PH2* → PH* + H* on Pt(111) was studied in rev-vdW-DF2, where its P–H distance in the transition state, breaking bond equals 1.50 Å, its absolute value of the transition-state imaginary frequency, frozen slab equals 278 1/cm, its net QTAIM charge on the adsorbate in the transition state equals 0.41 e and its zero-point vibrational energy correction to the forward reaction barrier equals -0.07 eV.